the reaction HCOOH* → HCOO* + H* on Ru(10-15) precovered with 5.9 C2H5 per nm², 1.35 nm² cell by harmonic transition-state theory on optB88-vdW//rev-vdW-DF2 (remark: the same calculation in rev-vdW-DF2 missed its lab check on clean surfaces' barriers; the layer has a lower arrangement that the search missed; the layer rearranges into a higher form than its reference, and a lower one may exist; the search may have missed a lower arrangement of the layer; any barrier to entering the layer is left out) => log10 γ (reaction probability per gas-phase collision with the surface, no blocking by the layer, 300 °C) -0.8